Simulation summary

Formula  Space group  System  Method  Remark  Result
pyrite-type platinum dibismuthide  -  -  PET-OMAD-S (machine-learned potential)  without LO-TO splitting  highest Γ-point phonon frequency 141 1/cm
tetragonal W2SiP  P4mm  -  r²SCAN+rVV10  -  formation enthalpy -0.27 eV atom⁻¹
tetragonal YAgSe2  P-421m  -  r2SCAN  -  harmonic average of the effective mass of holes over crystal directions 0.558 m0
orthorhombic Ti4PdAg  Cmmm  -  LDA  -  mean density of states in a window of roughly ±0.2 eV centred on E_F 0.624 states/eV per atom
rhombohedral Ga2Se2Te  R-3m  +0.5% equibiaxial strain in (0001)  rVV10  without LO-TO splitting  highest Γ-point phonon frequency 211 1/cm
orthorhombic FeRu3Ga12  Amm2  -  PBEsol  -  polycrystalline shear wave velocity 3.072 km/s; elastic Debye temperature θ_D 396.4 K
rhombohedral Sr2Sc  R-3m  -  PBEsol  -  C13 8.02 GPa; C33 44.14 GPa; C44 8.54 GPa; polarization-averaged intraband plasma energy 2.028 eV; ab-plane unscreened plasma frequency 2.038 eV; Drude plasma frequency for light polarized along c 2.009 eV
Pt2AgS3  P-3m1  -  PBEsol  -  formation enthalpy -0.36 eV atom⁻¹
monoclinic BaSr4N2Se2  C2/m  -  r²SCAN+D3(BJ)  without LO-TO splitting  highest Γ-point phonon frequency 390 1/cm
tetragonal TiTaCu  P4/nmm  -  PET-OMat-S (machine-learned potential)  -  C44 62.02 GPa; Poisson's ratio (Voigt–Reuss–Hill average) 0.352; longitudinal wave velocity of the polycrystalline aggregate 4.428 km/s; polycrystalline shear wave velocity 2.115 km/s; elastic Debye temperature θ_D 282.6 K
Sc3VO4Br4  Fmm2  at 3 GPa  vdW-DF  -  net magnetic moment μ 0.17 μB/atom
monoclinic GdSbO4  P2/c  -  HSE06  -  lowest q = 0 optical phonon frequency ν_opt (minus sign if imaginary) 95.88 1/cm
orthorhombic BSeF  Amm2  -  PBEsol+D3(BJ)  -  harmonic average of the effective mass of holes over crystal directions 0.662 m0; G_VRH 10.11 GPa; Hill-averaged Young's modulus 25.75 GPa; Poisson's ratio (Voigt–Reuss–Hill average) 0.273
orthorhombic Sc2ZrTe4  Cmmm  -  PBEsol  without LO-TO splitting  highest Γ-point phonon frequency 241 1/cm
InGa3P3As  R3m  -0.5% biaxial strain in the (0001) plane  GW (G₀W₀@HSE06)  -  calculated minimum direct band gap 1.461 eV
orthorhombic Sc4AsSe3  Cmmm  +3% equibiaxial strain in (001)  r2SCAN  -  mean density of states in a window of roughly ±0.2 eV centred on E_F 0.494 states/eV per atom; strain energy E_s 17.58 meV atom⁻¹; mean in-plane stress (negative in compression) 4.416 GPa
orthorhombic Hf2ZnGa5  Cmmm  -  PBEsol  -  formation enthalpy -0.36 eV atom⁻¹
rhombohedral Y2ScAlN4  R3m  -  PBEsol  -  formation enthalpy -1.67 eV atom⁻¹
Sc3BiSe4Te2  Cm  -  rVV10  -  harmonic average of the effective mass of holes over crystal directions 0.599 m0; G_VRH 19.52 GPa; Hill-averaged Young's modulus 49.24 GPa; Poisson's ratio (Voigt–Reuss–Hill average) 0.262
L21 TaRu2Al  -  -  MACE-MPA-0 (machine-learned potential)  -  lowest q = 0 optical phonon frequency ν_opt (minus sign if imaginary) 177.6 1/cm
MgAu2ZnGa  P3m1  -  PBEsol  -  formation enthalpy -0.35 eV atom⁻¹
trigonal BaTlO6I  P312  -  HSE06  -  calculated energy band gap 3.26 eV
ilmenite-type zinc metastannate  -  -  r2SCAN  without LO-TO splitting  highest Γ-point phonon frequency 633 1/cm
orthorhombic ScMnNiRh  Pmmm  -  HSE06  -  mean density of states in a window of roughly ±0.4 eV centred on E_F 0.163 states/eV per atom; DOS spin polarization near E_F 47.78 %; frequency of the highest optical mode at Γ in the computed cell 289.2 1/cm; largest single-site spin moment (m_max) 4.251 μ_B; enthalpy of mixing ΔH_mix from the P4/mmm end members ScMnRh2 and ScMnNi2 -47.15 meV atom⁻¹
MgCuIn  F-43m  -  PET-OMAD-S (machine-learned potential)  -  formation enthalpy -0.05 eV atom⁻¹
half-Heusler ZrNiGe  F-43m  +3% (001) biaxial strain, out-of-plane dimension fixed  DD-RSH-CAM  -  calculated energy band gap 0.30 eV
tetragonal Ag2CuSbSe4  I-42m  using the Ag2CuSbS4 cell parameters  rMS-RPBEl  -  mean density of states in a window of roughly ±0.2 eV centred on E_F 0.128 states/eV per atom
hexagonal Mg3Pt2AuGa3  P-62m  -  PBEsol  -  lowest q = 0 optical phonon frequency ν_opt (minus sign if imaginary) 64.77 1/cm
CsLi2F3  I4/mmm  -  r2SCAN  -  formation enthalpy -3.01 eV atom⁻¹
cubic ScHfMo4  F-43m  at p = 2.5 GPa  PBEsol  without LO-TO splitting  highest Γ-point phonon frequency 342 1/cm
monoclinic GeCl4 (germanium tetrachloride)  C2/c  at p = 3 GPa  PET-MAD-S 1.6+D3(BJ) (machine-learned potential)  without LO-TO splitting  highest Γ-point phonon frequency 457 1/cm
tetragonal La4Rh4PbSi3  I4mm  -  OFR2  doubtful: it includes the strain energy of another functional's geometry  formation enthalpy -0.83 eV atom⁻¹